1. Sn$_{3}$Te$_{2}$S (P$\bar{3}$m1, trigonal): r2SCAN+rVV10 incompressibility 50 GPa